{"formula": "titanium aluminide", "sg": "P4/mmm", "case": "Cᵢ diffusion, highest-D direction, (001) in-plane, exposed to CH₄ and H₂ each at 1 bar, Henrian behavior and no compound precipitation assumed", "xc": "r2SCAN+rVV10 + harmonic transition-state theory on rescaled r2SCAN geometries and vibrations", "remark": "not checked against measurements; run without spin, though r2SCAN would give the crystal moments; reaching this path from the most stable site may cost more; beyond the dilute limit, so only a formal value", "log10 of the permeability in atoms/(m s) (100 °C)": -7.4, "log10 of the permeability in atoms/(m s) (400 °C)": 8.2, "log10 of the permeability in atoms/(m s) (800 °C)": 15.9}
{"formula": "RuAl", "sg": "Pm-3m", "case": "F migration by the interstitial mechanism, under 1 bar of F2, as if the solution stayed dilute and no compound formed", "xc": "PBEsol + harmonic transition-state theory on rescaled r2SCAN geometries and vibrations", "remark": "not checked against measurements; rough, as the barrier is comparable to kT", "log10 of the permeability in atoms/(m s) (100 °C)": 0.2, "log10 of the permeability in atoms/(m s) (400 °C)": 8.1, "log10 of the permeability in atoms/(m s) (800 °C)": 11.9}